{"compound": "SO3", "space_group": "P21/c", "system": "Sn substituting for S, 1 in 8", "method": "LAK", "net spin moment of the cell [μB]": 2, "largest spin moment on one atom [μB]": 0.781}
{"compound": "monoclinic Lu2SiO5", "space_group": "P21/c", "system": "substitutional Li impurity at the Si site, site fraction 1/4", "method": "PBEsol+SOC", "net spin moment of the cell [μB]": 2.99, "largest spin moment on one atom [μB]": 0.596, "largest orbital moment on one atom, in size [μB]": 0.012}
{"compound": "tetragonal Ni2Co5Mn3", "space_group": "P4/mmm", "system": "substitutional Ir impurity at the Co site (site 3 of 3), 20% Ir-doped", "method": "LDA", "remark": "not the ground state; doubtful", "net spin moment of the cell [μB]": 6.674, "largest spin moment on one atom [μB]": 1.559}
{"compound": "monoclinic As2Se3", "space_group": "C2/m", "system": "substitutional Ti impurity at the As site (6-fold site), 12.5% Ti-doped", "method": "r2SCAN+rVV10", "net spin moment of the cell [μB]": 1, "largest spin moment on one atom [μB]": 0.820}
{"compound": "orthorhombic Pd3MgO6", "space_group": "Cmmm", "system": "substitutional Li impurity at the Mg site, site fraction 1/4", "method": "r2SCAN", "remark": "doubtful", "net spin moment of the cell [μB]": 0.068, "largest spin moment on one atom [μB]": 0.014}
{"compound": "trigonal Al4In2N5As", "space_group": "P3m1", "system": "substitutional Pb impurity at the In site (site 2 of 2), site fraction 1/8", "method": "HSE06", "remark": "doubtful", "net spin moment of the cell [μB]": 0.500, "largest spin moment on one atom [μB]": 0.160}
{"compound": "monoclinic Al2Ga3InP6", "space_group": "C2", "system": "neutral interstitial P, 36-atom simulation cell", "method": "r2SCAN+D3(BJ)-ATM", "net spin moment of the cell [μB]": 1, "largest spin moment on one atom [μB]": 0.192}
{"compound": "Rb2IrF6", "space_group": "Fm-3m", "system": "neutral Rb vacancy, 36-atom cell", "method": "MVS", "net spin moment of the cell [μB]": 5, "largest spin moment on one atom [μB]": 0.908}
{"compound": "tetragonal Cu2LaO4", "space_group": "I41/a", "system": "substitutional Cd impurity at the Cu site, site fraction 1/8", "method": "HSE06", "net spin moment of the cell [μB]": 3}
{"compound": "Al2SiO5", "space_group": "Pnnm", "system": "Fe substituting for Al (5-fold site), 1 in 16", "method": "r2SCAN+rVV10", "net spin moment of the cell [μB]": 5, "largest spin moment on one atom [μB]": 3.959}
{"compound": "rhombohedral CsHSe", "space_group": "R3m", "system": "substitutional Sb impurity at the Se site, site fraction 1/16", "method": "r2SCAN", "net spin moment of the cell [μB]": 1}
{"compound": "monoclinic Ga2S3", "space_group": "Cc", "system": "Ta substituting for Ga (site 2 of 2), 1 in 12", "method": "WC", "net spin moment of the cell [μB]": 2, "largest spin moment on one atom [μB]": 0.993}
{"compound": "SnGeSi2O8", "space_group": "P2", "system": "neutral Si vacancy (site 2 of 2), 24-atom cell", "method": "r2SCAN", "net spin moment of the cell [μB]": 4, "largest spin moment on one atom [μB]": 0.658}
{"compound": "pyrite-type PtP2", "system": "neutral vacancy on the P sublattice, 24-atom simulation cell", "method": "LDA", "remark": "doubtful: the moment doesn't fit the electron count, so bands are partly filled on this k-mesh", "net spin moment of the cell [μB]": 0.632, "largest spin moment on one atom [μB]": 0.148}
{"compound": "titanite-type TaAlCaO5", "system": "substitutional Hg impurity at the Al site, site fraction 1/4", "method": "r2SCAN", "net spin moment of the cell [μB]": 1, "largest spin moment on one atom [μB]": 0.264}
{"compound": "cubic CuBC4N4", "space_group": "P-43m", "system": "substitutional Sb impurity at the C site, site fraction 1/16", "method": "r2SCAN", "net spin moment of the cell [μB]": 1, "largest spin moment on one atom [μB]": 0.269}
{"compound": "MgCaP2Se6", "system": "neutral Mg-on-P antisite in a sheet, 30-atom simulation cell", "method": "HISS", "remark": "doubtful", "net spin moment of the cell [μB]": 3}
{"compound": "orthorhombic ordered Mg0.625Zn0.375O", "space_group": "F222", "system": "neutral F in an interstitial position, 32-atom simulation cell", "method": "r2SCAN", "net spin moment of the cell [μB]": 1, "largest spin moment on one atom [μB]": 0.676}
{"compound": "tetragonal TiSi4C5", "space_group": "I-4", "system": "neutral vacancy on the Ti sublattice, 40-atom simulation cell", "method": "PBEsol+SOC", "net spin moment of the cell [μB]": 2, "largest spin moment on one atom [μB]": 0.206, "largest orbital moment on one atom, in size [μB]": 0.000}
{"compound": "CsCl-type CoSi", "space_group": "Pm-3m", "system": "substitutional In impurity at the Co site, 6.25% In-doped", "method": "r2SCAN", "remark": "doubtful", "net spin moment of the cell [μB]": 10.74}
{"compound": "monoclinic CsCOF3", "space_group": "P21/c", "system": "substitutional Al impurity at the C site, 12.5% Al-doped", "method": "r2SCAN", "net spin moment of the cell [μB]": 1, "largest spin moment on one atom [μB]": 0.782}
{"compound": "orthorhombic SnHfO4", "space_group": "Pmn21", "system": "substitutional N impurity at the O site (next to 2 Hf and 1 Sn), 12.5% N-doped", "method": "WC", "net spin moment of the cell [μB]": 1, "largest spin moment on one atom [μB]": 0.577}
{"compound": "rhombohedral NiO", "space_group": "R-3m", "system": "substitutional Ge impurity at the O site, site fraction 1/32", "method": "HSE06+SOC", "net spin moment of the cell [μB]": 0.001, "largest spin moment on one atom [μB]": 1.614, "largest orbital moment on one atom, in size [μB]": 0.176}
{"compound": "3R-CuLaO2", "system": "substitutional Te impurity at the Cu site, 25% Te-doped", "method": "HLE17", "net spin moment of the cell [μB]": 1, "largest spin moment on one atom [μB]": 0.314}
{"compound": "beta-Y2Si2O7", "system": "substitutional Ta impurity at the Y site, site fraction 1/6", "method": "PBEsol", "net spin moment of the cell [μB]": 2, "largest spin moment on one atom [μB]": 0.922}
{"compound": "monoclinic ordered HfSnS2.5Se1.5", "space_group": "Pm", "system": "neutral vacancy on the Se sublattice (site 3 of 3), 24-atom simulation cell", "method": "mBEEF", "remark": "doubtful: the moment doesn't fit the electron count, so bands are partly filled on this k-mesh", "net spin moment of the cell [μB]": 1.541, "largest spin moment on one atom [μB]": 0.271}
{"compound": "wolframite-type ScNbO4", "space_group": "P2/c", "system": "Ba substituting for Nb, 1 in 4", "method": "PBEsol+SOC", "remark": "doubtful", "net spin moment of the cell [μB]": 1.757, "largest spin moment on one atom [μB]": 0.398, "largest orbital moment on one atom, in size [μB]": 0.003}
{"compound": "trigonal MoNb2SnS8", "space_group": "P3m1", "system": "neutral vacancy on the S sublattice (site 1 of 8), 36-atom simulation cell", "method": "HSE12", "net spin moment of the cell [μB]": 3.007, "largest spin moment on one atom [μB]": 0.634}
{"compound": "double perovskite NaCs2SbCl6", "system": "neutral interstitial Na, 30-atom simulation cell", "method": "r2SCAN+D4", "net spin moment of the cell [μB]": 1, "largest spin moment on one atom [μB]": 0.370}
{"compound": "PbRuTeO6", "space_group": "P312", "system": "neutral Li interstitial, 27-atom cell", "method": "BEEF-vdW", "net spin moment of the cell [μB]": 5, "largest spin moment on one atom [μB]": 1.241}
{"compound": "trigonal ordered Cd0.5Hg0.5Te", "space_group": "P3m1", "system": "neutral Cd-on-Te antisite (site 6 of 6), 36-atom simulation cell", "method": "LDA", "remark": "doubtful", "net spin moment of the cell [μB]": 0.008}
{"compound": "monoclinic VSrO3", "space_group": "P21/m", "system": "substitutional Nb impurity at the vanadium site, site fraction 1/6", "method": "r2SCAN", "net spin moment of the cell [μB]": 6, "largest spin moment on one atom [μB]": 1.022}